phosphosilicate glass (P/Si molar ratio 0.125, simulated as Si32P4O74), reaction P-O + CH3OH → P-OCH3 + H-O of one molecule with one P-O bond, at one 1.58 Å bond picked for a low transition state, with the attacked P bonded to 4 O, and the leaving O to 1 P and 1 Si at an angle of 137° to the bond, with the molecule beside it, before it reacts by r2SCAN+rVV10 (remark: the glass is a bond-switching model) => P–O distance (attacked atom to leaving atom) 1.58 Å, separation between the P under attack and the incoming molecule's O 4.06 Å, d(O_molecule–H_transferred) 0.97 Å, interatomic distance between the departing O and the migrating H 3.76 Å